Simulation summary

When the ligand transfer O* + WOF4 → O-WOF3* + F*, which hands F to a top Si atom (originally bonded to 4 O) on amorphous SiO₂ with 1.4 free OH per nm² (1.45 nm² cell) is calculated with transition-state theory on RPBE//r²SCAN+rVV10 (remark: not checked against measurements; a higher saddle may lie on the way; one patch of a glass that a learned potential made; the site is in a strained three-membered ring; the surface is metastable, as it has a lower form), the log10 of the rate per empty site in s⁻¹ for gas-phase reactant at 1 Torr crossing the barrier at 150 °C is -10.0, the log10 of the rate per empty site in s⁻¹ for gas-phase reactant at 1 Torr crossing the barrier at 250 °C is -8.0 and the log10 of the rate per empty site in s⁻¹ for gas-phase reactant at 1 Torr crossing the barrier at 350 °C is -6.6. We ran transition-state theory on HSE06-D3(BJ)//r²SCAN+rVV10 on the reaction SiH2Br2(g) → SiH2Br* + Br* (dissociative adsorption; SiH2Br goes to the Ge rest atom and Br to the Ge adatom) at an adatom and the nearest rest atom (bare Ge and bare Ge) on clean germanium (111) surface with a 2×2 array of adatoms (1.66 nm² cell) (remark: r2SCAN+rVV10 missed its lab check on barriers) and found that its base-10 logarithm of the per-site rate (s⁻¹, per free site) of barrier crossing from the gas at 1 Torr and 300 °C is 3.3, its base-10 logarithm of the per-site rate (s⁻¹, per free site) of barrier crossing from the gas at 1 Torr and 400 °C is 2.9, its base-10 logarithm of the per-site rate (s⁻¹, per free site) of barrier crossing from the gas at 1 Torr and 500 °C is 2.6, its log10 of the rate constant in s⁻¹ from the adsorbed state at 300 °C is 9.3, its log10 of the rate constant in s⁻¹ from the adsorbed state at 400 °C is 9.6 and its log10 of the rate constant in s⁻¹ from the adsorbed state at 500 °C is 9.9. When the etch step H2O2(g) → H2O (near the surface, with no covalent bond to it) + O (on the site's neighbour Si and a further Si), with the surface's Si-Si and P-Si parted (the first reaction of H2O2 near the Si-Si back bond of (*Si)2(*SiH)SiH; doped with P; P in place of a subsurface Si, two bonds from the site) on silicon (100) surface in the 2×1 reconstruction with one hydrogen atom at each end of every dimer (1.18 nm² cell) is calculated with transition-state theory on HSE06-D3(BJ)//r²SCAN+rVV10 (remark: r2SCAN+rVV10 missed its lab check on barriers; a state is metallic, and so sensitive to the k-mesh; another bond may react more easily; for very heavy doping, and the dopant's effect is uncertain by about 0.1 eV; its electronic state is in doubt), the log10 reaction rate (s⁻¹ per free site, from gas, 1 Torr, 25 °C) is -0.7, the log10 reaction rate (s⁻¹ per free site, from gas, 1 Torr, 250 °C) is 1.2, the log10 reaction rate (s⁻¹ per free site, from gas, 1 Torr, 600 °C) is 2.4, the log10 of the rate constant in s⁻¹ for reaction from the adsorbed state at 25 °C is 5.6, the log10 of the rate constant in s⁻¹ for reaction from the adsorbed state at 250 °C is 9.1 and the log10 of the rate constant in s⁻¹ for reaction from the adsorbed state at 600 °C is 11.0. When the etch step (*N)2(*NH)SiH + H2O(g) → (*N)2(*NH)Si(OH) + H2(g) (H2O replacing H) on β-Si3N4(0001) with 6.0 Si-H and 6.0 NH per nm² (1.50 nm² cell) is calculated with transition-state theory on HSE06-D3(BJ)//r²SCAN+rVV10 with a CCSD(T) cluster correction (remark: r2SCAN+rVV10 missed its lab check on barriers), the log10 reaction rate (s⁻¹ per free site, from gas, 1 Torr, 25 °C) is -23.8, the log10 reaction rate (s⁻¹ per free site, from gas, 1 Torr, 250 °C) is -13.0, the log10 reaction rate (s⁻¹ per free site, from gas, 1 Torr, 600 °C) is -7.2, the log10 of the rate constant in s⁻¹ for reaction from the adsorbed state at 25 °C is -18.7, the log10 of the rate constant in s⁻¹ for reaction from the adsorbed state at 250 °C is -5.9 and the log10 of the rate constant in s⁻¹ for reaction from the adsorbed state at 600 °C is 0.9. When the reaction In(CH3)3(g) → In(CH3)2* + CH3* (dissociative adsorption) at two atoms of one trimer (bare As and bare As) on bare (111)B face of InAs reconstructed with 2×2 periodicity (1.92 nm² cell) is calculated with transition-state theory on HSE06-D3(BJ)//r²SCAN+rVV10 (remark: r2SCAN+rVV10 missed its lab check on barriers), the base-10 logarithm of the per-site rate (s⁻¹, per free site) of barrier crossing from the gas at 1 Torr and 400 °C is -3.7, the base-10 logarithm of the per-site rate (s⁻¹, per free site) of barrier crossing from the gas at 1 Torr and 550 °C is -3.0, the base-10 logarithm of the per-site rate (s⁻¹, per free site) of barrier crossing from the gas at 1 Torr and 700 °C is -2.4, the log10 of the rate constant in s⁻¹ from the adsorbed state at 400 °C is 2.7, the log10 of the rate constant in s⁻¹ from the adsorbed state at 550 °C is 4.5 and the log10 of the rate constant in s⁻¹ from the adsorbed state at 700 °C is 5.7.